* regular Si-Si bond with added 2 H near the interface of SiO2 on relaxed Si0.5Ge0.5(001), 0.7 Å deep in Si0.5Ge0.5, measured from interface 2: HSE06 hybrid DFT (remark: one site in one model) net spin moment, q = +1 1 μB, Hirshfeld spin population of the most spin-polarized atom, Si, charge state +1 0.55 μB
* tetragonal (P42/nmc) ZrO2:Al,Cl with Al at a cation-site fraction of 3.12% and Cl at an anion-site fraction of 1.56%, zero pressure, one Zr31AlO63Cl SQS: r2SCAN meta-GGA (remark: the same calculation in r2SCAN+rVV10 missed its lab check) mean static k value at fixed strain 56.1, lowest principal clamped static permittivity ε^S 18.2, intermediate principal value of the clamped static dielectric tensor 73.6, largest principal static dielectric constant at fixed strain 76.4
* Rh_n (n = 6) on an α-cristobalite SiO2(101) slab carrying 4.9 surface NH2 groups/nm², lowest-lying isomer found, unreacted with the support: DFT (PBEsol) (remark: the same calculation in r2SCAN+rVV10 missed its lab check; may include a change of the surface itself; rests on an intact structure that is metastable against reacting with the surface; the program warned about an electronic state; the surface is metastable, as it has a lower form) fragmentation energy into adsorbed clusters of 3 and 3 atoms 3.04 eV
* c-ZnS:Ga (F-43m) with Ga_Zn on 6.25% of Zn sites, 1.6×10²¹ cm⁻³, without spin-orbit coupling, periodic arrangement of neutral dopant atoms, undoped bulk r2SCAN cell dimensions: HSE06 on r²SCAN geometries (remark: not checked against measurements) calculated host bandgap before doping 3.355 eV, calculated E_LUMO − E_HOMO of the doped cell over the sampled k-points 0.246 eV